First-principles data

DFT (r2SCAN) run on Mg3Pb5S7Se (No. 160), (0001) in-plane biaxial strain of +1.6% finished: strain energy per atom = 3.521 meV per atom, direction-averaged in-plane stress σ_ip (positive for tension) = 1.526 GPa